Computed values

[PBE0-D3(BJ)] gaseous TeH(SiH3): Te-H bond length (central atom to ligand) = 1.658 angstrom, Te-Si bond length (central atom to ligand) = 2.495 angstrom, IAO atomic charge at the Te center = -0.08 e, atoms-in-molecules (AIM) charge of the central Te atom = -0.24 e
[PBE0-D3(BJ)] gaseous TeHEt: Te-H bond length (central atom to ligand) = 1.659 angstrom, Te-C bond length (central atom to ligand) = 2.153 angstrom, IAO atomic charge at the Te center = 0.12 e, atoms-in-molecules (AIM) charge of the central Te atom = 0.39 e